r2SCAN meta-GGA gives Zr$_{2}$CoSi$_{2}$ (#12) a density ρ of 6.18 g cm⁻³, a decomposition energy (negative if stable) of -7 meV atom⁻¹, a cohesive energy (E$_{coh}$) of 5.98 eV atom⁻¹ and an electronic density of states at the Fermi level N(E$_{F}$) of 0.37 per eV per atom.

r2SCAN meta-GGA predicts that Ca$_{5}$Sn$_{2}$As$_{6}$ (#55) has a density ρ of 4.39 g cm⁻³, a decomposition energy (negative if stable) of -15 meV atom⁻¹ and a cohesive energy (E$_{coh}$) of 3.67 eV atom⁻¹.

r²SCAN+rVV10 predicts that TmCuS$_{2}$ (#62) has a density ρ of 6.26 g cm⁻³ and a decomposition energy (negative if stable) of -16 meV atom⁻¹.

r2SCAN meta-GGA predicts that SrAl12 (I4/mmm) has a density ρ of 2.92 g cm⁻³, a decomposition energy (negative if stable) of 50 meV atom⁻¹, a cohesive energy (E$_{coh}$) of 3.51 eV atom⁻¹ and an electronic density of states at the Fermi level N(E$_{F}$) of 0.41 per eV per atom.